Simulation summary

## Ti<sub>3</sub>VO<sub>8</sub> (titanium vanadium oxide) in Cm, No. 8
mBJ results
calculated band gap: 2.2 eV